[PBE] Pb2RuTaO6 (space group Pmm2) (remark: doubtful: it includes the strain energy of another functional's geometry): E_form = -1.59 eV per atom
[PBE] MgZnO2 (space group P3m1), ordered P3m1 structure with 12% unlike-atom pairs (remark: doubtful: it includes the strain energy of another functional's geometry): E_form = -1.93 eV per atom
[SCAN] Ni7Si4 (space group P-6m2) (remark: doubtful: it includes the strain energy of another functional's geometry): E_form = -0.49 eV per atom
[rev-vdW-DF2] PtBrCl (space group Cc): E_form = -0.38 eV per atom
[MACE-MPA-0 (machine-learned potential)] SnHfO4 (space group Cmmm): E_form = -2.75 eV per atom
[PBEsol] Cd3BiAs (space group Cmme): E_form = 0.14 eV per atom
[PBEsol] ThCr2Si2-type LaCo2P2: E_form = -1.08 eV per atom
[SCAN] RuNi2Sn (space group Fm-3m): E_form = 0.14 eV per atom